Simulation summary

The reaction Te-O + NH3 → Te-NH2 + H-O of one molecule with one Te-O bond in amorphous phase of TeO2 (site selected as typical, Te–O distance 2.03 Å, first shell of 4 O for the attacked Te and 2 Te for the leaving O, Te–O–Te = 123°) was studied in r2SCAN on r2SCAN+rVV10 geometries (remark: the same calculation in r2SCAN+rVV10 missed its lab check on reaction energies; a learned potential made the glass; other bonds change too; the attacked bond doesn't fully break; the search may have missed a lower form), where its ΔE_rxn (vs. free molecule + empty glass, negative = favourable) equals 1.97 eV.